Calculated properties

PBEsol gives AlZr₂Au₃ (space group P4/mmm, #123) (at the lattice parameters of MgZr₂Au₃) a resistivity from phonons at 300 K (in the basal plane) of 18.82 μΩ cm, a resistivity from phonons at 300 K (along c) of 28.29 μΩ cm, an electron-phonon coupling constant λ of 0.665 and an electrons' mean free path at 300 K of 4.800 nm. PBEsol predicts that SrLaYAg (space group P4mm, #99) (at the lattice parameters of CaLaYAg) has a resistivity from phonons at 300 K (in the basal plane) of 65.02 μΩ cm, a resistivity from phonons at 300 K (along c) of 59.62 μΩ cm, an electron-phonon coupling constant λ of 0.536 and an electrons' mean free path at 300 K of 3.203 nm. r2SCAN predicts that TiNb2Mo5 (space group I4/mmm) has a resistivity from phonons at 300 K (in the basal plane) of 6.450 μΩ cm, a resistivity from phonons at 300 K (along c) of 6.498 μΩ cm, an electron-phonon coupling constant λ of 0.347 and an electrons' mean free path at 300 K of 11.21 nm. r2SCAN predicts that Hf₄Al₂CN (space group P3̄m1, #164) has a resistivity from phonons at 300 K (in the basal plane) of 22.86 μΩ cm, a resistivity from phonons at 300 K (along c) of 29.71 μΩ cm, an electron-phonon coupling constant λ of 0.354 and an electrons' mean free path at 300 K of 7.707 nm. PBEsol gives LaNi₃Cu₂ (space group P6/mmm, #191) a resistivity from phonons at 300 K (in the basal plane) of 22.83 μΩ cm, a resistivity from phonons at 300 K (along c) of 11.46 μΩ cm, an electron-phonon coupling constant λ of 0.201 and an electrons' mean free path at 300 K of 8.791 nm. r2SCAN predicts that ordered SrGa₁.₅Al₂.₅ (space group P4̄m2, #115) has a resistivity from phonons at 300 K (in the basal plane) of 17.63 μΩ cm, a resistivity from phonons at 300 K (along c) of 90.88 μΩ cm, an electron-phonon coupling constant λ of 0.355 and an electrons' mean free path at 300 K of 10.24 nm. r2SCAN gives Sc₂SbSe (space group R3m, #160) a resistivity from phonons at 300 K (in the basal plane) of 62.49 μΩ cm, a resistivity from phonons at 300 K (along c) of 158.5 μΩ cm, an electron-phonon coupling constant λ of 0.596 and an electrons' mean free path at 300 K of 2.909 nm. PBEsol predicts that Ta₂Ti₃Ge (space group R3̄m, #166) (at the lattice parameters of Ta₂V₃Ge) (remark: doubtful) has a resistivity from phonons at 300 K (in the basal plane) of 169.6 μΩ cm, a resistivity from phonons at 300 K (along c) of 157.2 μΩ cm, an electron-phonon coupling constant λ of 1.639 and an electrons' mean free path at 300 K of 0.756 nm. r2SCAN predicts that Mg3Cu2 (space group P-3m1) has a resistivity from phonons at 300 K (in the basal plane) of 7.372 μΩ cm, a resistivity from phonons at 300 K (along c) of 7.615 μΩ cm, an electron-phonon coupling constant λ of 0.349 and an electrons' mean free path at 300 K of 12.74 nm. r2SCAN predicts that TaCuAl4 (space group P4/mmm) has a resistivity from phonons at 300 K (in the basal plane) of 23.01 μΩ cm, a resistivity from phonons at 300 K (along c) of 21.40 μΩ cm, an electron-phonon coupling constant λ of 0.477 and an electrons' mean free path at 300 K of 5.992 nm. r2SCAN predicts that SrZn3Si (space group I4mm) has a resistivity from phonons at 300 K (in the basal plane) of 14.97 μΩ cm, a resistivity from phonons at 300 K (along c) of 15.44 μΩ cm, an electron-phonon coupling constant λ of 0.387 and an electrons' mean free path at 300 K of 10.12 nm. r2SCAN predicts that Y₄NiCu₃ (space group P4/mmm, #123) has a resistivity from phonons at 300 K (in the basal plane) of 21.73 μΩ cm, a resistivity from phonons at 300 K (along c) of 24.23 μΩ cm, an electron-phonon coupling constant λ of 0.447 and an electrons' mean free path at 300 K of 5.134 nm. PBEsol gives ScPd₅Sb (space group P4/mmm, #123) (at the lattice parameters of ScPd₅As) a resistivity from phonons at 300 K (in the basal plane) of 17.02 μΩ cm, a resistivity from phonons at 300 K (along c) of 11.68 μΩ cm, an electron-phonon coupling constant λ of 0.125 and an electrons' mean free path at 300 K of 33.37 nm. r2SCAN predicts that RhSn₂ (space group I4/mcm, #140) (at the lattice parameters of CoSn₂) has a resistivity from phonons at 300 K (in the basal plane) of 8.531 μΩ cm, a resistivity from phonons at 300 K (along c) of 18.10 μΩ cm, an electron-phonon coupling constant λ of 0.303 and an electrons' mean free path at 300 K of 15.22 nm. PBEsol gives TaCuAl (space group I4mm, #107) a resistivity from phonons at 300 K (in the basal plane) of 13.47 μΩ cm, a resistivity from phonons at 300 K (along c) of 42.60 μΩ cm, an electron-phonon coupling constant λ of 0.348 and an electrons' mean free path at 300 K of 8.606 nm. r2SCAN predicts that Sc₃O (space group P6₃22, #182) has a resistivity from phonons at 300 K (in the basal plane) of 243.2 μΩ cm, a resistivity from phonons at 300 K (along c) of 49.63 μΩ cm, an electron-phonon coupling constant λ of 0.558 and an electrons' mean free path at 300 K of 1.650 nm.